Compound & Space group & System & Functional & Remark & Result \\
\hline
monoclinic Ho2Mo2C3 & C2/m & - & DFT (r2SCAN) & 4f levels left out & theoretical energy band gap 0.00 eV \\
YNiIn & P-62m & interstitial H & BEEF-vdW & - & binding energy of a single interstitial H atom 0.64 eV; volume change on inserting one H atom 2.2 Å^3; change in total cell magnetisation on addition of one hydrogen atom 0.00 Bohr magnetons \\
HF with O=C(O)C(F)Cl, 170 °C, 5000 Pa & - & - & B3LYP-D3(BJ) & the pressure is the additive's, beside 1,000 Pa of HF & energy of the helper-mediated transition state (TS) on nitride -0.42 eV; additive-assisted transition-state energy on oxide 0.21 eV \\
dielectric stack of 2.4 nm HfO2 over 0.7 nm SiO2 topped with WC and containing 1 capping-plane scandium and 2 oxygen-plane nitrogen atoms & - & - & DFT-PBE & - & separation work 6.29 J/m2 \\
1.05 µm, 1×10¹⁵ cm⁻³ doped AlGaIn2As3P layer & - & - & DFT-PBEsol & - & formation energy relative to the binaries 41.3 meV/atom \\
monoclinic Na3RhF6 & P21/c & - & DFT (r2SCAN) & - & heat of formation -2.58 eV atom⁻¹ \\
KAc3P2Te2 & R-3m & - & hybrid DFT (HSE06) & - & theoretical energy band gap 1.11 eV \\
Si: silicon with 1 F and 2 Si added, structure 11c093 & - & - & DFT (r2SCAN) & - & E − E_start -1.86 eV \\
monoclinic TlBaOBr & P21/m & - & r2SCAN+rVV10 & - & magnetic moment 0.00 μ_B/atom \\
triclinic TiSnF6 & P-1 & - & r2SCAN+rVV10 & - & magnetic moment 0.00 μ_B/atom \\
hexagonal CuNbS2 & P63mc & - & DFT (r2SCAN) & - & D_calc 5.60 g/cm3; energy above the convex hull of competing phases 29 meV/atom; cohesive energy of the solid 5.03 eV atom⁻¹; DOS at the Fermi level 0.03 per eV per atom \\
orthorhombic NdLuO2Se & Pnnm & - & DFT (r2SCAN) & 4f moments left out & magnetic moment 0.00 μ_B/atom \\
orthorhombic CuBeBr3 & Pmna & - & r2SCAN+rVV10 & - & heat of formation -0.80 eV atom⁻¹ \\
monoclinic CsTlF2 & P21/m & (111) surface plane & r2SCAN+rVV10 & - & surface energy per unit area 0.19 J/m2 \\
MgAl2SiO6 & R3 & - & DFT (r2SCAN) & - & D_calc 3.96 g/cm3; energy above the convex hull of competing phases 111 meV/atom; cohesive energy of the solid 6.13 eV atom⁻¹ \\
tetragonal Th2Pt2In & P4/mbm & - & DFT-PBE & - & heat of formation -1.10 eV atom⁻¹ \\
tetragonal Rb2CF6 & I-42m & - & DFT (r2SCAN) & - & D_calc 2.95 g/cm3; cohesive energy of the solid 3.95 eV atom⁻¹ \\
GaP–InP alloy (45% InP) doped with Mg to 10^17 cm⁻³, grown at 900 °C, anion share 0.5 and a hydrogen partial pressure of 10^−1 bar, with a post-growth anneal at 475 °C & - & - & VASP (PBEsol with hybrid band edges) & - & log10 of the hole concentration in cm⁻³ 16.98; acceptor ionisation energy 0.0365 eV; solute supersaturation Δμ -0.580 eV \\
tetragonal SrYScO4 & P4122 & - & DFT (r2SCAN) & - & D_calc 4.41 g/cm3; energy above the convex hull of competing phases 47 meV/atom; cohesive energy of the solid 6.63 eV atom⁻¹ \\
trigonal Cd2Br3 & P-3m1 & - & DD-RSH-CAM with spin-orbit coupling & - & theoretical lowest direct band-to-band transition energy minus band gap in DD-RSH-CAM 0.73 eV \\
rhombohedral NaLiF2 & R-3m & - & DFT (r2SCAN) & - & D_calc 2.82 g/cm3; energy above the convex hull of competing phases 42 meV/atom; cohesive energy of the solid 4.12 eV atom⁻¹ \\
cubic Li2PtAs & F-43m & - & DFT (r2SCAN) & - & magnetic moment 0.00 μ_B/atom \\
antiperovskite Ti3InN & - & (100) surface plane & DFT-PBE & - & surface energy per unit area 1.56 J/m2 \\
wurtzite LaN & P63mc & - & hybrid DFT (HSE06) & - & theoretical energy band gap 2.17 eV \\